[CrO₂(C₃H₃O₄)(OH)](aq), tetrahedral, singlet, ligand bound by 1 carboxyl O, protonated at carboxyl O; ligand, in any protonation state: malonate
functional: ωB97M-V/SMD//B3LYP-D4 with no outer waters
Cr–O(carboxyl) Wiberg bond index: 0.65
Cr–O(oxo) Wiberg bond order: 1.84
Wiberg index W_Cr–OH: 0.93